Computed values

| Crystal | Symmetry | Theory | Result |
|---|---|---|---|
| orthorhombic PbRaSe₂ | Pmm2 | r²SCAN shifted to the HSE06 gap + spin-orbit coupling | long-wavelength refractive index 2.98; ε_inf 8.86; n(589 nm) 3.63; birefringence Δn at long wavelengths 0.486; birefringence at 589 nm 1.459; absorption threshold for vertical transitions at α = 1 μm⁻¹ 1.10 eV |
| Ti2TaNi2Al5 | P4/mbm | r2SCAN | imaginary part of the interband dielectric function at 0.5 eV 70; imaginary part of the interband dielectric function at 0.75 eV 50; imaginary part of the interband dielectric function at 1 eV 43; imaginary part of the interband dielectric function at 1.25 eV 29; imaginary part of the interband dielectric function at 1.5 eV 23; imaginary part of the interband dielectric function at 2 eV 20 |